Calculated properties

crystal; space group; system; functional; remark; result
Cd7Se3Te4; R3m, #160; bismuth substituting for tellurium (site 2 of 4), substituted fraction x = 1/12; r2SCAN meta-GGA; doubtful: the moment doesn't fit the electron count, so bands are partly filled on this k-mesh; "total magnetic moment per cell 0.556 μB; maximum atom-resolved spin moment 0.148 μB"
(100) Ni3Ge surface; I4/mmm, #139; t_film = 5.4 Å; DFT-LDA; -; computed E_gap 0.0 eV
Tl2LiSbCl6; C2/m, #12; tin substituting for antimony, substituted fraction x = 1/4; DFT (PBEsol); -; substitution energy E_sub 0.0 eV
Pt5MnP; P4/mmm, #123; neutral manganese vacancy, vs. pure elements, 28 atoms/cell; vdW-DF2; doubtful: it includes the strain energy of another functional's geometry; defect formation enthalpy ΔH_f 0.8 eV
(100) Ga2Sc4O surface; I4/mmm, #139; t_film = 4.2 Å; r2SCAN meta-GGA; -; "nearest-neighbor distance averaged over all atoms 2.400 angstrom; film thickness (nucleus to nucleus) 2.729 angstrom; shortest interatomic distance d_min 2.105 angstrom"
(100) Li2CsSb surface; Pmmn, #59; t_film = 14.3 Å; HSE06 hybrid DFT; -; EA 2.1 eV
SnNi2Y2; -; film with its surfaces parallel to the (010) planes, thickness ≈ 11 Å, Au substituted for the outermost Ni; rMS-RPBEl; -; vacuum work function 4.0 eV
CaAl2Te4; -; (100) film, about 12 Å thick (on the ordered crystal's own axes), with S for the outermost Te; DFT-LDA; -; EA 4.0 eV
VNi2Al3; P4/mmm; (110) surface, 5.9 Å film; WC; doubtful: it includes the strain energy of another functional's geometry; γ_surf 2.0 J/m²
Sn9La2Mg; P4/mmm, #123; gallium substituting for tin (site 3 of 4), substituted fraction x = 1/18; OFR2; -; mean density of states in a window of roughly ±0.4 eV centred on E_F 0.503 states/eV per atom
TaZrHfTeSe5; Cm, #8; -; r2SCAN+rVV10; -; "mean density of states in a window of roughly ±0.4 eV centred on E_F 0.365 states/eV per atom; energy relative to the composition-weighted average of HfZrTaTe6 and HfZrTaSe6 in their Cm forms 11.80 meV per atom"
InAu2Zr3; P4/mmm, #123; neutral indium vacancy, vs. pure elements, 24 atoms/cell; DFT (PBEsol); -; defect formation enthalpy ΔH_f 2.9 eV
(001) Hg3Cs2Ge2S8 surface; P-1, #2; t_film = 8.5 Å; TM; -; computed E_gap 2.2 eV
Cs2TiBr5I; I4mm; (100) surface, 15.3 Å film; r2SCAN meta-GGA; -; EA 4.8 eV
(10-10) CoRu5 surface; R32, #155; t_film = 4.0 Å; PET-OMat-S (machine-learned potential); -; γ_surf 3.0 J/m²
YInGeS4; P21; neutral In-on-Y antisite, 28-atom cell, from the pure elements; SCAN+rVV10; doubtful: it includes the strain energy of another functional's geometry; defect formation enthalpy ΔH_f 4.7 eV